First-principles data

crystal	space group	functional	remark	Poisson's ratio (Voigt–Reuss–Hill average)	longitudinal sound velocity v_l (polycrystalline) [km s⁻¹]	transverse elastic wave velocity in the polycrystal [km s⁻¹]	Debye characteristic temperature from elastic data [K]
trigonal Sn2GeSe3	P3m1, no. 156	SOGGA11	doubtful	0.298	4.289	2.302	265.3
cubic RaSnO3	Pm-3m, no. 221	LDA	-	0.241	5.697	3.328	453.6